- amorphous InGaZnO4 generated with a cooling rate of 270 K/ps, O atom (bonded to 1 In, 2 Ga and 1 Zn; 2.78 Å from the defect) at interstitial H (charge +1; as a hydroxyl; nearest metals Ga at 2.4 Å, Ga at 2.6 Å, In at 2.7 Å, In at 2.8 Å and Ga at 2.9 Å): DFT (r2SCAN) (remark: not checked against measurements; a learned potential made the glass; without the cell's charged background, about 0.2 eV higher per unit of positive charge; with the core hole its sign may differ) initial-state O 1s core-level shift (CLS) from the mean O binding energy in the defect-free film 0.26 eV, initial-state ΔBE(O 1s) vs. the same atom without the defect 0.12 eV